DFT results

BaRhGe3 (No. 107) by WC (remark: doubtful: it includes the strain energy of another functional's geometry) -> ΔH_f -0.6 eV atom⁻¹
KLiCdTe2 (No. 156) by TM -> ΔH_f -0.8 eV atom⁻¹
Sc3PdN (No. 140) by LDA (remark: doubtful: it includes the strain energy of another functional's geometry) -> ΔH_f -1.3 eV atom⁻¹
VWCuPt (No. 47) by PET-OMat-S (machine-learned potential) -> ΔH_f -0.1 eV atom⁻¹
MgPb2SSe2 (No. 36) by PBEsol -> ΔH_f -0.8 eV atom⁻¹
BaCu2P4 (No. 139) by PBEsol -> ΔH_f -0.5 eV atom⁻¹
Li2AcAlSe3S (No. 8) by r2SCAN -> ΔH_f -1.7 eV atom⁻¹
ZrZnAl2 (No. 123) by PBEsol -> ΔH_f -0.5 eV atom⁻¹
ZrCrAu8 (P4/m) by r²SCAN+rVV10 -> ΔH_f -0.3 eV atom⁻¹
GeZr2C3 (No. 156) by PBEsol -> ΔH_f 0.1 eV atom⁻¹
VWPd2 (Cmmm) by PBEsol -> ΔH_f -0.1 eV atom⁻¹
GaAl5N6 (No. 157) by LDA -> ΔH_f -1.6 eV atom⁻¹
Cu2CdSiS2Te2 (No. 5) by BEEF-vdW -> ΔH_f -0.3 eV atom⁻¹
RhNiCu6 (P4/mmm) by r2SCAN -> ΔH_f 0.0 eV atom⁻¹
OsCuAl (No. 129) by HSE06 -> ΔH_f -0.2 eV atom⁻¹
MgGaAsO (No. 29) by HSE06 -> ΔH_f -1.3 eV atom⁻¹
Bi2S2Se (Immm) by PET-OMat-S+D3(BJ) (machine-learned potential) -> ΔH_f -0.4 eV atom⁻¹
LaAg3AuIn (R3m) by r²SCAN+D3(BJ) (remark: doubtful: it includes the strain energy of another functional's geometry) -> ΔH_f -0.4 eV atom⁻¹
AcLuS3 (No. 63) by r²SCAN+rVV10 -> ΔH_f -2.6 eV atom⁻¹
CsNaCd2Sb2 (No. 164) by HSE06 -> ΔH_f -0.4 eV atom⁻¹
Pb2CdS3 (No. 71) by r2SCAN -> ΔH_f -0.7 eV atom⁻¹
SrFI (No. 129) by PBEsol -> ΔH_f -3.0 eV atom⁻¹
BaHfTe3 (R-3c) by SCAN+rVV10 -> ΔH_f -1.2 eV atom⁻¹
Al2ScPd2 (No. 12) by r2SCAN -> ΔH_f -0.8 eV atom⁻¹
CsKAuP (No. 11) by HSE06 -> ΔH_f -0.5 eV atom⁻¹
Rb2PbZn2S4 (No. 12) by rSCAN (remark: doubtful: it includes the strain energy of another functional's geometry) -> ΔH_f -1.0 eV atom⁻¹
CaPdBr5 (No. 15) by WC (remark: doubtful: it includes the strain energy of another functional's geometry) -> ΔH_f -1.2 eV atom⁻¹
Au3Si (No. 140) by PET-OMAD-S (machine-learned potential) -> ΔH_f 0.1 eV atom⁻¹
InGa3As2P2 (No. 38) by AM05 -> ΔH_f -0.3 eV atom⁻¹
AgIr7 (P4/mmm) by OFR2 -> ΔH_f 0.1 eV atom⁻¹
In4GaP3Sb2 (No. 160) by HSE06 -> ΔH_f -0.2 eV atom⁻¹
TaNb3CN (No. 44) by PBEsol -> ΔH_f -0.7 eV atom⁻¹